With LDA, we obtain for Bi1 Li2 Nb1 O6 (space group R3, rhombohedral) a formation energy of -2.17 eV/atom.
With r²SCAN+rVV10, we obtain for Ge1 Ru2 Si1 (space group P2_1, monoclinic) a formation energy of -0.46 eV/atom.
Calculations on SnPtS2Se2 (space group P3m1) with PBE+D3(BJ) yield a formation energy of -0.41 eV/atom.
With GGA-PBE, we obtain for La4 O10 Pt3 (space group I4/mmm, tetragonal) (remark: doubtful: it includes the strain energy of another functional's geometry) a formation energy of -1.78 eV/atom.